DFT results

[r2SCAN+rVV10] H-covered Cu(110) at a coverage of 1.4 H atoms/nm², starting from the clean surface, 0.72 nm^2 surface supercell (remark: from a provisional projection): ICOHP(H-Cu), mean for added H bonded to 3 Cu = -1.27 eV, ICOBI bond index of the H–Cu bonds, averaged over added H with Cu coordination number 3 = 0.17